r2SCAN and r2SCAN+rVV10 predicts that Sb2Si3O9 [P6_3/m] has a high-frequency relative permittivity of 3.23, an ionic dielectric constant of 4.32, a refractive index n of 1.80, a linear birefringence of 0.073, a reflectance R (hν < Eg) of 0.081 and an electronic contribution to the polarizability of 19.1 Å³ per formula unit.

HSE06 predicts that BiCuW2O8 [P-1] has a high-frequency relative permittivity of 5.18, a refractive index n of 2.27, a linear birefringence of 0.255, a reflectance R (hν < Eg) of 0.152 and an electronic contribution to the polarizability of 22.2 Å³ per formula unit.

r2SCAN+U+rVV10 and HSE06 predicts that RbMnBr3 (rubidium manganese bromide) [P6_3/mmc] has a high-frequency relative permittivity of 3.18, an ionic dielectric constant of 6.46, a refractive index n of 1.78, a linear birefringence of 0.049, a reflectance R (hν < Eg) of 0.079 and an electronic contribution to the polarizability of 15.4 Å³ per formula unit.

HSE06 gives gamma-copper(I) bromide a high-frequency relative permittivity of 4.26, a refractive index n of 2.06, a linear birefringence of 0.000, a reflectance R (hν < Eg) of 0.120 and an electronic contribution to the polarizability of 5.62 Å³ per formula unit. Experimentally, it has an electronic permittivity of 4.4 (optical dielectric constant) and a refractive index of 2.12 (cubic).